Relaxed structures from a DFT study of the reaction H2* + I* → HI* + H* on Mo(321) precovered with 6.3 I per nm²

They can include metastable forms and reference structures, such as a clean host or a free molecule. Learned potentials proposed many of the starting structures, and made any amorphous part.

A slab (I7Mo66), relaxed in rev-vdW-DF2 with the first 30 atoms held:
73
Lattice="9.9571 0 0 -1.9914 11.1768 0 0 0 25" pbc="T T F"
Mo 0 0 6
Mo 7.966 1.863 6
Mo 5.974 3.726 6
Mo 3.983 5.588 6
Mo 1.991 7.451 6
Mo 0 9.314 6
Mo 2.987 0.532 6.841
Mo 0.996 2.395 6.841
Mo 8.961 4.258 6.841
Mo 6.97 6.121 6.841
Mo 4.978 7.983 6.841
Mo 2.987 9.846 6.841
Mo 5.974 1.065 7.683
Mo 3.983 2.927 7.683
Mo 1.991 4.79 7.683
Mo 0 6.653 7.683
Mo 7.966 8.516 7.683
Mo 5.974 10.379 7.683
Mo 8.961 1.597 8.525
Mo 6.97 3.46 8.525
Mo 4.978 5.322 8.525
Mo 2.987 7.185 8.525
Mo 0.996 9.048 8.525
Mo -0.996 10.911 8.525
Mo 3.983 0.266 9.366
Mo 1.991 2.129 9.366
Mo 0 3.992 9.366
Mo 7.966 5.854 9.366
Mo 5.974 7.717 9.366
Mo 3.983 9.58 9.366
Mo 6.973 0.808 10.211
Mo 4.998 2.656 10.217
Mo 3.001 4.531 10.229
Mo 1.008 6.378 10.215
Mo -0.973 8.254 10.216
Mo 7.001 10.112 10.21
Mo 0.042 1.31 11.049
Mo 6.02 5.037 11.042
Mo 8.005 3.184 11.074
Mo 4.021 6.902 11.055
Mo 2.036 8.754 11.075
Mo 0.05 10.629 11.066
Mo 5.002 0.004 11.918
Mo 3.012 1.854 11.87
Mo 1.007 3.703 11.929
Mo -0.97 5.598 11.881
Mo 7.011 7.442 11.891
Mo 4.996 9.307 11.866
Mo 7.984 0.475 12.711
Mo 3.985 4.185 12.712
Mo 7.959 9.779 12.73
Mo 5.984 2.368 12.781
Mo 1.989 6.044 12.8
Mo 0.046 7.938 12.759
Mo 5.004 6.636 13.429
Mo 1.004 1.052 13.48
Mo 8.964 2.992 13.479
Mo 6.921 4.834 13.492
Mo 3.06 8.603 13.491
Mo 0.957 10.424 13.505
Mo 2.018 3.344 14.314
Mo -0.099 5.283 14.333
Mo 7.961 7.135 14.33
Mo 5.972 9.114 14.303
Mo 3.985 10.799 14.311
Mo 3.933 1.654 14.354
I 8.942 0.637 15.477
I 3.091 6.593 15.458
I 5.944 3.38 15.639
I 0.019 8.719 15.587
I 4.65 0.12 16.721
I 0.627 3.986 16.724
I 6.558 7.782 16.735
